First-principles data

PtPd2Fe3 [Cmmm]; r2SCAN; highest magnetic moment on any atom: 3.29 Bohr magnetons; μ0M: 1.50 T; magnitude of the spin polarisation of the Fermi-level density of states: 60 %; min(E_non-FM) − EFM: 67 meV per magnetic atom
SnInSiN3 [Pna21]; r2SCAN+rVV10; theoretical energy band gap: 2.17 eV
Ni6FeO7 [C2/c]; r2SCAN+U; highest magnetic moment on any atom: 3.42 Bohr magnetons; μ0M: 0.00 T; min(E_non-FM) − EFM: -96 meV per magnetic atom
Ni4B3 [C2/c]; r2SCAN; compression modulus: 235 GPa
KCN [Cc]; DD-RSH-CAM; theoretical DD-RSH-CAM direct–fundamental gap difference Eg,dir − Eg: 0.09 eV
TaNbRu2 [I4/mmm]; r2SCAN; net magnetic moment μ: 0.00 Bohr magnetons per atom
Rb5CsTe3 [Pnma]; PBEsol; theoretical energy band gap: 1.66 eV
Li2InAlTe4 [I-4], light: 450, lifetime: 1, gap: HSE06, bands: semilocal; AMSET (on r2SCAN's bands); electron mobility μn in the solar cell: 46.3 cm²/(V s); hole mobility μp in the solar cell: 32.0 cm²/(V s)
Os3Bi3O11 [Pn-3]; r2SCAN; crystal density: 11.15 g/cm³; ΔE vs. competing phases: -11 meV atom⁻¹; cohesive energy (E_coh): 4.90 eV per atom; Fermi-level density of states: 0.22 per eV per atom
Mg19C3N7S2I [P63/mmc]; r2SCAN; average volume per atom: 14.7 Å³/atom
FeF3 [P63/mmc]; r2SCAN+U; theoretical energy band gap: 3.85 eV
TaBa2O5 [P1]; r2SCAN (remark: the magnetic order is undecided); highest magnetic moment on any atom: 0.32 Bohr magnetons; μ0M: 0.02 T; min(E_non-FM) − EFM: 0.0 meV per magnetic atom
Fe8WTaSc2 [P3m1]; r2SCAN; average volume per atom: 13.8 Å³/atom
ordered K0.5Li1.5S [P-3m1], (01-11) slab; r2SCAN; ionization potential (IP): 4.11 eV
MoLaN3 [Pna21]; DD-RSH-CAM with spin-orbit coupling; theoretical DD-RSH-CAM direct–fundamental gap difference Eg,dir − Eg: 0.26 eV
Al6Au2Rh [I4/mmm]; r2SCAN; crystal density: 6.91 g/cm³; ΔE vs. competing phases: 51 meV atom⁻¹; cohesive energy (E_coh): 4.32 eV per atom; Fermi-level density of states: 0.35 per eV per atom